Computed values

Compound, Space group, Method, net spin moment [μ_B/atom]
Sb1 Si1 Te3, C2/m, HSE06+D3, 0.0
Ra2HfO4, I4/mmm, HSE, 0.0
Cl1 Rh1 S1, P6₃mc, vdW-DF-cx, 0.0
B6 La4 O15, C2/c, r²SCAN, 0.0
LiAgTiO3, C2/c, HSE, 0.0
Sr2AlSbO6, Fm-3m, r²SCAN, 0.0
β-Ga2Se3, Cc, HSE, 0.0
Ca1 Ge4 Sn3 Te8, Cm, r2SCAN+rVV10, 0.0
Hf4 Mo1 N2, I4/mmm, GGA-PBEsol, 0.0
Al2 F12 Mg1 Si1, R3̄, r²SCAN, 0.0
As1 Li1 Mg2 S4 Sc2, C2/m, r2SCAN+rVV10, 0.0
ZnPtS2, P42/mmc, r²SCAN, 0.0
CuTa3O8, Ibam, r²SCAN, 0.0
Hg2 I2 Mg2 Te3, P4̄m2, r2SCAN+rVV10, 0.0
ordered Hg₂GaTe₃I₀.₅Br₀.₅, Cm, r2SCAN+rVV10, 0.0
Ga1 O3 Sc1, P6₃cm, HSE, 0.0
Y3CCl, C2/m, r²SCAN, 0.0
Ba5ZrNb3O13, I4mm, r²SCAN, 0.0
B1 Si1 V1, Cmcm, GGA-PBEsol, 0.0
Co1 Ge1 Na1 O4, P2/m, r²SCAN, 0.0
Hg8 Na1, I4/mmm, r²SCAN, 0.0
Cd12 In1 Na1, Fm3̄c, GGA-PBEsol, 0.0
Ba6Zn2Ga, Fmmm, optB86b-vdW, 0.0
NaY2Hf4C2N5, R-3m, r²SCAN, 0.0
MgScTe2, Pmma, r²SCAN, 0.0
Cu9Cd3SnSb3Se13, R3, HSE, 0.0
Co1 Ir1 Sc2, Fm3̄m, r²SCAN, 0.0
S5 Sc6, C2/m, r²SCAN, 0.0
TiO2, P-3m1, B3LYP, 0.0
Al2 Bi1 Te3, P3̄m1, r2SCAN+D4, 0.0
ordered CdSb₀.₂₅P₀.₇₅, Pc, r²SCAN, 0.0
Be1 Cs8 O16 Ti4 Zn3, Pm, r²SCAN, 0.0